compound, case, method, remark, result
fluorine-terminated rutile SnO₂(110) slab (4.7 on-top and 4.7 bridge-site F per nm²) that has adsorbed 6.2 HF per nm², cell area 1.29 nm², r²SCAN+rVV10, "a rebuilt layer, which a real surface needn't reach; sensitive to the slab's thickness", mean Bader charge of added F bonded to 1 Sn -0.73 e; average F-Sn distance for added F with 1 bonded Sn neighbors 1.937 Å
initially bare amorphous InGaZnO₄ surface after substitution of 2 Br for each of 3.4 O atoms per nm², cell area 1.16 nm², r²SCAN+rVV10, "a rebuilt layer, which a real surface needn't reach; one patch of a glass that a learned potential made", mean Bader charge of added Br bonded to 1 Ga -0.51 e; average Br-Ga distance for added Br with 1 bonded Ga neighbors 2.278 Å
"H adsorbed on clean W(110), coverage 21.2 nm⁻²", cell area 0.85 nm², r²SCAN+rVV10, -, mean Bader charge of added H bonded to 2 W -0.38 e; average H-W distance for added H with 2 bonded W neighbors 1.888 Å
"initially bare NiSi(010), in the setting Pnma, whose b is the shortest axis, after adsorbing 3.5 H per nm²", 1.13 nm² cell, r²SCAN+rVV10, the starting surface has a lower form, mean Bader charge of added H bonded to 1 Si -0.67 e; average H-Si distance for added H with 1 bonded Si neighbors 1.497 Å